| compound | symmetry | case | theory | remark | result |
|---|---|---|---|---|---|
| wurtzite Al0.75Sc0.25N:Ca (12.5% of cation sites) with compensating N vacancies (4.17% of N sites) | - | zero stress, one Al30Sc12Ca6N46 SQS supercell, coherent switching path through the planar layered-hexagonal structure | r²SCAN+rVV10 | includes an atom's hop to another site | average anion displacement relative to the cations 0.868 Å; average effective charge carried by an anion during switching -3.06 e |
| gaseous CoBr | - | name: cobalt monobromide | ωB97M-V//ωB97X-D3(BJ) | not checked against measurements; not a one-electron transition, so may not be a spectrum's first strong band | vertical ionization energy 8.67 eV |
| F/a-Al2O3 at 7.2 F atoms nm⁻² | - | C atom (in CH3; bonded to 3 H, and to Al of the surface) of reacted InMe3 (split into C2H6In (on F) and CH3 (on Al)), areal coverage of 0.90 per square nanometer | HSE06 ΔSCF on r²SCAN+rVV10 geometries | not checked against measurements; one small patch, and a learned potential made the glass; the surface is metastable, as it has a lower form; other products may be lower | C 1s XPS chemical shift vs. gas-phase In(CH3)3 (C bonded to 3 H and In) 1.02 eV |
| Te-substituted rutile TiO2 (1 Te_Ti per 16-f.u. cell) | - | stress-free, space group Fmm2, the ideal rutile cell's axes a ≤ b | LDA | the same calculation in r2SCAN+rVV10 missed its lab check; functionals disagree on how polar it is; undoped rutile TiO2 comes out much too soft | soft-mode frequency along the a axis 45 cm⁻¹; soft phonon frequency for polarization along b 45 cm⁻¹; polar soft-mode frequency ω_SM along c 47 cm⁻¹; fractional soft-mode contribution to ε_ion along a 0.17; soft-mode fraction of the ionic dielectric constant along b 0.17; relative contribution of the soft mode to the lattice dielectric constant along c 0.65 |
| amorphous In-Ga-Zn oxide (In:Ga:Zn = 3:1:1) | - | O atom (bonded to 1 In, 1 Ga and 2 Zn; 2.86 Å from the defect) at an O vacancy holding two H (charge +2; as one H on metal and a hydroxyl; the missing O was bonded to 3 In and 1 Ga; nearest metals Ga at 1.7 Å, In at 2.3 Å, In at 2.6 Å, In at 2.9 Å and In at 3.3 Å) | r2SCAN | not checked against measurements; a learned potential made the glass; without the cell's charged background, about 0.2 eV higher per unit of positive charge; with the core hole its sign may differ | initial-state chemical shift of the O 1s binding energy from its mean in the defect-free film 0.24 eV; O 1s binding energy shift in the initial-state approximation, relative to the same atom without the defect 0.25 eV |
| 4H-silicon carbide | #186 | Zr-on-C substitution, 4H structure, Zr displaced from the quasi-cubic C site on relaxation, defect charge +1, 1 unpaired spin, no electron-phonon scattering, defect density 1e20 cm^-3, orientationally averaged | r²SCAN + T-matrix and Boltzmann transport | this method missed its lab check on dopants that give free carriers; the defect's scattering is probably a little low; leaves out scattering by the defect's spin or reorientation | lattice thermal conductivity at 300 K with defect scattering from force-constant changes only 203 W/mK |
| monoclinic hafnium oxide | - | Te-on-O substitution, on O bonded to 3 Hf at 2.08 Å on average, magnetization 0 μB per cell at charge +2 and 1 μB per cell at charge +1 | HISS | it has rearranged away from the named sites; one charge is never the lowest (negative U); the host also self-traps holes; such values missed their lab check | FWHM at 0 K of the luminescence from hole capture by a centre of charge +1 0.50 eV |
| amorphous TiO2 surface bearing 4.1 OH groups per nm² | - | reaction O-H* + Hf(NMe2)4 → O-Hf(NMe2)3* + HNMe2 (Hf(NMe2)4 = tetrakis(dimethylamido)hafnium) at a full inhibitor layer of butanethiol (bound by BuSH + OH* → C4H9S* + H2O; 2.7 per nm²), less one molecule per cell,, 10 Pa gas pressure, 1.46 nm² cell | transition-state theory on HSE06-D3(BJ)//r²SCAN+rVV10 | not checked against measurements; from a constrained structure, not a true saddle; one patch of a glass that a learned potential made; the true top may be higher; with estimated vibrations | log10 of the net turnover frequency in s⁻¹ at 150 °C, neglecting competing reactions 4.1; log10 of the net turnover frequency in s⁻¹ at 250 °C, neglecting competing reactions 4.1; log10 of the net turnover frequency in s⁻¹ at 350 °C, neglecting competing reactions 4.0 |
| dissociative ionization of gaseous BF(NH2) to BF⁺ + NH2 + 2e⁻ by electron impact | - | - | B2GP-PLYP-D3(BJ)//ωB97X-D3(BJ) | not checked against measurements | thermochemical threshold E_th(0 K) 14.31 eV |
| acid hydrolysis of the W–O bond in the WO3 cluster model WO2(OH)-OWO2OH by aqueous H3O⁺ | - | microsolvated by 3 additional H2O, c(etchant) = 1 mol/L, bond hydrolysis | PBE0-D3(BJ)/SMD//B3LYP-D4 | this method missed its lab check; probably too high, as the hydronium must stay beside the bond; the metal has fewer neighbors than in many solids, so may react far more easily than its film; the metal may hold too few waters; ωB97M-V's barriers on metals are below measured ones; forms with a further bridge, which can be much lower, were left out | overall free-energy barrier ΔG‡ (25 °C, largest climb from the reactants or any earlier minimum) 52.1 kJ mol⁻¹; lg(k/s⁻¹) per bond from Eyring theory at 25 °C and c(etchant) = 1 mol/L 3.7 |
| the reaction CCH2CH2C* → 2 CH2C* on Ir(111) | - | - | r²SCAN+rVV10//rev-vdW-DF2 | not checked against measurements | reaction energy with each species adsorbed separately -0.09 eV |
| a shorted capacitor of wurtzite ZnO (0001) between Au(111) electrodes | - | 8 cation planes thick, fcc Au strained to fit the film, abrupt single-domain model, planes counted from the interface that the polarization points away from | r²SCAN+rVV10 | not checked against measurements; an electrode reconstructed | out-of-plane polar cation–anion displacement δ_z in cation plane 1 0.58 Å; out-of-plane polar cation–anion displacement δ_z in cation plane 2 0.60 Å; out-of-plane polar cation–anion displacement δ_z in cation plane 3 0.61 Å; out-of-plane polar cation–anion displacement δ_z in cation plane 4 0.61 Å; out-of-plane polar cation–anion displacement δ_z in cation plane 5 0.61 Å; out-of-plane polar cation–anion displacement δ_z in cation plane 6 0.61 Å |
| V_O near the a-HfO2/a-In2O3 interface | - | 6.5 Å deep in the a-In2O3 layer measured from interface 2, bonded to 4 In | HSE06 | one site in one model; shallow levels aren't counted; a lower structure may be missing | Fermi-level-independent charge state in the band gap of amorphous In2O3 2 e |
| SiHF3* → SiHF2* + F* on Ni/Si-terminated NiSi(111) | - | - | rev-vdW-DF2 | - | F-Si bond length in the transition state (breaking bond) 1.76 Å; imaginary frequency of the transition state (magnitude, rigid slab) 187 cm⁻¹; Bader charge on the adsorbate in the transition state (net) -0.33 e; ZPE correction to the forward barrier -0.05 eV |
| the aqueous cleavage of the Al-O bond of Al(OH)2(H2O)-OSi(OH)3 (a cluster model of a silicate of Al) by HF2⁻ with NH4⁺ | - | 3 further explicit waters, etchant at 1 mol/L, its parts already together, a path on which the metal first binds the new group | PBE0-D3(BJ)/SMD//B3LYP-D4 | this method missed its lab check; includes the metal's uptake of water; the metal may hold too few waters; forms with a further bridge, which can be much lower, were left out | Gibbs free energy at 25 °C of the 3rd intermediate (bond uncleaved, newly coordinated non-aqua ligand on the metal) minus that of the isolated reactants -45.2 kJ mol⁻¹; ΔG(separated reactants → product complex) at 25 °C -64.5 kJ mol⁻¹ |
| clean W(110) surface | - | reaction Hf(OiPr)4 → Hf(OiPr)3* + OiPr* (Hf(OiPr)4 = tetraisopropoxohafnium) at a full inhibitor layer of bis(dimethylamino)dimethylsilane (bound by SiMe2(NMe2)2 → SiC4H12N* + C2H6N*; 1.3 per nm²), 10 Pa gas pressure, 1.48 nm² cell | transition-state theory on rev-vdW-DF2//r²SCAN+rVV10 | not checked against measurements; from a constrained structure, not a true saddle; the inhibitors move aside, over an unknown barrier; with estimated vibrations | decadic logarithm of the rate coefficient in s⁻¹ for reaction out of the adsorbed state at 250 °C -13.3 |
| gaseous Co(O)H | - | name: hydridooxocobalt | ωB97M-V//ωB97X-D3(BJ) | - | spin multiplicity of the ground state 5 |
| dissociation of SiCl2N(C(CH3)(NCH(CH3)2))(CH(CH3)2)* into SiClN(C(CH3)(NCH(CH3)2))(CH(CH3)2)* and Cl* on the Si-terminated CoSi2(111) surface | - | - | rev-vdW-DF2 | this method missed its lab check | activation energy from the adsorbed reactant 0.50 eV |
| Al(CH3)3(ads) → Al(CH3)2(ads) + CH3(ads) on Al3Sc(111) (Al/Sc termination, Al precoverage 16.4 nm⁻²) | - | lateral cell area: 1.16 nm² | harmonic transition-state theory on optB88-vdW//rev-vdW-DF2 | the same calculation in rev-vdW-DF2 missed its lab check on clean surfaces' barriers; the surface itself rearranges; an adsorbed state may be short-lived; only an estimate, as no saddle converged | log10(k_f/s⁻¹) at 200 °C 13.0; log10(k_f/s⁻¹) at 300 °C 13.0; log10(k_f/s⁻¹) at 400 °C 13.0 |
| atomic Ru adsorbed on Al-terminated RuAl(100) | - | - | rev-vdW-DF2 | this method missed its lab check | E_form relative to bulk Ru 1.54 eV |
| gas-phase reaction ZrCl3(dmp) → ZrCl3 + dmp | - | dmp: 3-dimethylaminopropyl | a collision-limit estimate on r²SCAN-D4//PBE0-D3(BJ) | not checked against measurements | log10 of an upper bound on the high-pressure rate constant in s⁻¹ at 200 °C -16.8; log10 of an upper bound on the high-pressure rate constant in s⁻¹ at 300 °C -10.3; log10 of an upper bound on the high-pressure rate constant in s⁻¹ at 400 °C -5.7 |
| bilayer of WSSe (Se-W-S from the bottom) on MoSSe (S-Mo-Se from the bottom) in AbA CaC stacking | - | stacking notation starts at the bottom, capitals mark anions, common in-plane lattice imposed on the layers | LDA | not checked against measurements | energy difference ΔE with respect to the AbA BcB stacking order -1.27 meV per unit cell; spacing of the atomic planes bounding the van der Waals gap 3.117 Å; potential step (top vacuum minus bottom vacuum) 110.6 mV; wavenumber of the rigid-layer shear mode 19.0 cm⁻¹; wavenumber of the rigid-layer breathing mode 29.3 cm⁻¹ |
| an isolated pair of neutral Be and Al atoms | - | lowest electronic state found, relative to the separate atoms | scalar-relativistic LDA | not checked against measurements | pair potential V(r) at r = 2 Å -0.623 eV; pair potential V(r) at r = 2.2 Å -1.059 eV |
| gaseous InEt(hmds)⁻ | - | anion of: (bis(trimethylsilyl)amido)(ethyl)indium | ωB97M-V//ωB97X-D3(BJ) | - | spin multiplicity of the ground state 1 |
| low-cristobalite SiO2 (101) facet terminated by single silanols at 4.9/nm² | - | O atom (in C2H8HfInO3; bonded to H and Hf; accepting an H bond from O) of the adsorbed product of the step Hf-O-H* + InMe3 → Hf-O-InMe2* + CH4 (earlier: HfCl4 binds at O-H and loses Cl as HCl, then H2O replaces the grafted group's Cl with OH, releasing HCl (three times)), areal coverage of 0.61 per square nanometer | r²SCAN ΔSCF on r²SCAN+rVV10 geometries | its lab check passed, but had no case like this; the product may have lower forms | O 1s XPS binding energy referred to the vacuum level of the surface before adsorption and calibrated to a single measured peak 537.68 eV; O 1s CLS relative to the substrate component -0.29 eV; O 1s CLS in the initial-state approximation, relative to the substrate peak -0.24 eV; final-state (screening) contribution to the O 1s binding energy shift from the substrate line -0.05 eV |
| antipolar Pbca phase of Hf0.5Zr0.5O2 with Ga and Ta substituted on 12.5% and 12.5% of the cation sites, respectively | - | stress-free, Hf12Zr12Ga4Ta4O64 SQS supercell, one configuration | r2SCAN | not checked against measurements | energy difference from the polar Pca2_1 phase, E − E(Pca2_1) 25.1 meV per formula unit |
| aqueous-phase Si–N bond cleavage by H2O in the silicon nitride model cluster Si(NH2)2F-NHSiH3 | - | in pure water, 4 extra waters treated explicitly, associative pathway other than the most favorable one found | r²SCAN-D4/SMD//B3LYP-D4 | this method missed its lab check; ωB97M-V's Si-N barriers are far below those from measured etch rates | overall free-energy barrier ΔG‡ (25 °C, largest climb from the reactants or any earlier minimum) 42.8 kJ mol⁻¹ |
| gas-phase formation of AlH(CH3)I and CH4 from AlH(CH3)2 and HI by protonolysis | - | - | transition-state theory with Eckart tunneling on CCSD(T)//ωB97X-D3(BJ) | the same calculation in ωB97M-V missed its lab check on rates; its basis overbinds saddles with such heavy atoms, so the barrier is probably too low | log10 k_HPL at 100 °C (k in cm³/molecule/s) -14.8; log10 k_HPL at 200 °C (k in cm³/molecule/s) -14.4; log10 k_HPL at 300 °C (k in cm³/molecule/s) -14.1; log10 k_HPL at 400 °C (k in cm³/molecule/s) -13.8 |
| two-atom system of uncharged Ca and Te in free space | - | lowest electronic state found, unrestricted calculation | scalar-relativistic r²SCAN | - | mean-square total spin ⟨S²⟩ at a distance of 0.6 Å 2.01; mean-square total spin ⟨S²⟩ at a distance of 0.7 Å 2.01; mean-square total spin ⟨S²⟩ at a distance of 0.8 Å 2.01; mean-square total spin ⟨S²⟩ at a distance of 0.9 Å 2.00; mean-square total spin ⟨S²⟩ at a distance of 1 Å 2.01; mean-square total spin ⟨S²⟩ at a distance of 1.1 Å 2.01 |
| germanium-I | - | C at an interstitial site, total magnetic moment 1 μB for q = +1 and 0 μB for q = 0 | DD-r²SCAN | the spin is unsure; such values missed their lab check | PL FWHM (0 K, electron capture, initial charge +1) 0.07 eV |
| Au substituted at the Ti position in non-crystalline Ti42Si8N50 | - | sample mean, one value per site | r2SCAN | not checked against measurements; a learned potential made the glass; some hops don't start from their lowest state; sites were chosen for an easy hop of the host's atom | hopping barrier to a neighbouring vacant Ti site 0.56 eV |
| coherent periodic TiO2/SiO2 multilayer in the anatase structure with (100)-oriented layers | - | 1/1 cation-plane stacking, zero stress, P21/m symmetry | DD-PBE0 on r²SCAN+rVV10 geometries | not checked against measurements | computed band-gap energy 4.2 eV |